Computed values

AgGa2AsTe2 (I-4m2)
functional: PET-MAD-S 1.6 (machine-learned potential)
C44: 25.70 GPa
Poisson's ratio (Hill): 0.309
aggregate compressional wave velocity VP: 3.728 km/s
transverse elastic wave velocity in the polycrystal: 1.959 km/s
θD from elastic constants: 214.9 K

AgAlSn (F-43m)
functional: DFT (PBEsol)
C44: 18.07 GPa
direction-averaged Drude plasma frequency: 7.044 eV
directionally averaged resistivity–mean free path product: 11.53 10⁻¹⁶ Ω m²
Poisson's ratio (Hill): 0.412
aggregate compressional wave velocity VP: 3.766 km/s
transverse elastic wave velocity in the polycrystal: 1.457 km/s